r2SCAN-D4//ωB97X-D3(BJ) gives gaseous nPrOH (name: 1-propanol) an adiabatic ionization energy of 9.44 eV.
PBE0-D3(BJ)//ωB97X-D3(BJ) predicts that gaseous NF2Cl (name: chlorodifluoroamine) (remark: not checked against measurements) has an adiabatic ionization energy of 10.98 eV, an EA (adiabatic, anion made up of loosely associated fragments) of 2.33 eV and a vertical detachment energy of the anion (weakly bound fragments) of 3.65 eV.
r2SCAN-D4//ωB97X-D3(BJ) gives gaseous GeBr2 (name: dibromogermylene) (remark: not checked against measurements) an adiabatic ionization energy of 9.50 eV, a vertical electron affinity of 1.43 eV, an electron affinity E(optimized neutral) − E(optimized anion) of 1.69 eV and a vertical detachment energy (VDE) of the anion of 1.85 eV.
ωB97M-V//ωB97X-D3(BJ) predicts that gaseous AsH(NEt2) (name: (diethylamido)hydridoarsenic) (remark: not checked against measurements) has an adiabatic ionization energy of 6.58 eV.
B2GP-PLYP-D3(BJ)//ωB97X-D3(BJ) predicts that gaseous FeF(CO)4 (name: tetracarbonylfluoroiron) (remark: not checked against measurements; a ground state's spin is unsure) has an adiabatic ionization energy of 8.56 eV.
r2SCAN-D4//ωB97X-D3(BJ) gives gaseous CF3SH (name: trifluoromethanethiol) an adiabatic ionization energy of 10.42 eV.
B2GP-PLYP-D3(BJ)//ωB97X-D3(BJ) gives gaseous ZnI2 (name: zinc diiodide) (remark: not checked against measurements) an adiabatic ionization energy of 9.61 eV and an electron affinity E(optimized neutral) − E(optimized anion) of 1.29 eV.
CCSD(T)//ωB97X-D3(BJ) predicts that gaseous Zn(OiPr) (name: isopropoxozinc) (remark: not checked against measurements; the ion is at best metastable) has an adiabatic ionization energy of 8.01 eV.
ωB97M-V//ωB97X-D3(BJ) gives gaseous RuO2I2 (name: diiododioxoruthenium) (remark: not checked against measurements) an adiabatic ionization potential with rearrangement of the cation of 9.30 eV and an electron affinity E(optimized neutral) − E(optimized anion) of 3.46 eV.
r2SCAN-D4//ωB97X-D3(BJ) gives gaseous Mn(CO)3 (name: tricarbonylmanganese) an adiabatic ionization energy of 7.30 eV.
B2GP-PLYP-D3(BJ)//ωB97X-D3(BJ) predicts that gaseous SeMe2 (name: dimethylselenium) (remark: not checked against measurements) has an adiabatic ionization energy of 8.21 eV.
CCSD(T)//ωB97X-D3(BJ) predicts that gaseous CI3 (name: triiodomethyl radical) has an adiabatic ionization energy of 7.46 eV.